Calculated properties

With PBE, we obtain for Mn3Fe2RuAs3 [Amm2, No. 38] (+1.6% strain applied along the [100] axis) a lattice constant a of 3.517 Å, a lattice constant b of 10.93 Å, a lattice constant c of 6.430 Å, a density of 8.091 g/cm³, a mean distance to the nearest neighbour of 2.443 Å and a shortest distance from Mn to its first shell of neighbours of 2.511 Å.

Calculations on Ru11Ni [P-6m2, No. 187] with PBE yield a lattice constant a of 2.713 Å, a lattice constant c of 25.54 Å, a density of 11.94 g/cm³ and a mean distance to the nearest neighbour of 2.634 Å.

Calculations on Cr2AlBi [P21] with LDA yield a lattice constant a of 4.921 Å, a lattice constant b of 5.055 Å, a lattice constant c of 4.950 Å, a density of 9.169 g/cm³, a mean distance to the nearest neighbour of 2.525 Å and a β of the conventional cell of 90.80 °.

Calculations on FeCo2NiB2 [Cm, No. 8] with PBEsol yield a lattice constant a of 6.928 Å, a lattice constant b of 4.173 Å, a lattice constant c of 4.938 Å, a density of 8.287 g/cm³, a mean distance to the nearest neighbour of 2.101 Å and a β of the conventional cell of 134.5 °.

With PBE, we obtain for AlBN2 [P3m1, No. 156] ((0001)-plane biaxial strain: -2.4%) a lattice constant a of 2.802 Å, a lattice constant c of 4.725 Å, a density of 3.400 g/cm³, a mean distance to the nearest neighbour of 1.635 Å, a shortest distance from N to its first shell of neighbours of 1.523 Å and a longest distance from N to its first shell of neighbours of 1.899 Å.

Calculations on BaPbO2S [P4/mmm, No. 123] (under 10 GPa pressure) with PBE yield a lattice constant a of 4.296 Å, a lattice constant c of 4.991 Å, a density of 7.364 g/cm³, a mean distance to the nearest neighbour of 2.396 Å and a mean distance from the Pb site to its 4 nearest neighbours of 2.148 Å.

Experiment gives Nb3Sb (Pm-3n) a = 5.262 Å (A15) and a density of 8.83 g/cm³ (β-W). Calculations on Nb3Sb [Pm-3n, No. 223] with PBE yield a lattice constant a of 5.285 Å, a density of 9.011 g/cm³, a mean distance to the nearest neighbour of 2.720 Å, a shortest distance from Nb to its first shell of neighbours of 2.642 Å and a longest distance from Nb to its first shell of neighbours of 3.236 Å.

With PBE, we obtain for Pr3AlC [Pm-3m, No. 221] a lattice constant a of 4.985 Å, a density of 6.188 g/cm³ and a mean distance to the nearest neighbour of 2.699 Å.

Calculations on In3Ga2N5 [Cm, No. 8] (-0.75% strain applied along the [010] axis) with PBEsol yield a lattice constant a of 11.27 Å, a lattice constant b of 3.348 Å, a lattice constant c of 8.311 Å, a density of 6.726 g/cm³, a mean distance to the nearest neighbour of 2.006 Å and a shortest distance from In to its first shell of neighbours of 2.131 Å.

Calculations on Zn2HfSnO6 [R3, No. 146] ((11-20)-plane biaxial strain: +0.8%) with PBEsol yield a lattice constant a of 5.295 Å, a lattice constant c of 14.29 Å, a density of 7.578 g/cm³, a mean distance to the nearest neighbour of 2.001 Å, a shortest distance from Zn to its first shell of neighbours of 1.978 Å and a longest distance from Zn to its first shell of neighbours of 2.008 Å.

Calculations on NbZrCN [R3m] (at 10 GPa) with PBE yield a lattice constant a of 3.176 Å, a lattice constant c of 15.62 Å, a density of 7.672 g/cm³, a mean distance to the nearest neighbour of 2.226 Å, a shortest distance from N to its first shell of neighbours of 2.248 Å and a longest distance from N to its first shell of neighbours of 2.289 Å.

With PBEsol, we obtain for Ta3Nb4N7 [C2/m, No. 12] (under 3 GPa pressure) a lattice constant a of 13.35 Å, a lattice constant b of 3.083 Å, a lattice constant c of 7.651 Å, a density of 11.52 g/cm³, a mean distance to the nearest neighbour of 2.159 Å and a shortest distance from Ta to its first shell of neighbours of 2.145 Å.